DFT results

* α-cristobalite SiO2(101) with a single-silanol density of 4.9 nm⁻², band of the antisymmetric C-H stretch of CH3 bonded to C (6 modes per cell) at the reacting site after the step O-HfCl3* + tBuOH → O-HfCl2(OtBu)* + HCl (earlier: HfCl4 binds at O-H and loses Cl as HCl), 1.6 nm² per periodic cell: DFT-PBEsol (remark: not checked against measurements; the product may have lower forms; rough, from few k-points) IR intensity per cell summed over both in-plane directions 71 km/mol